Simulation summary

With r2SCANh, we obtain for rhombohedral CdAlSbTe (R3m) (spin polarization neglected) a theoretical density of 4.91 g/cm^3.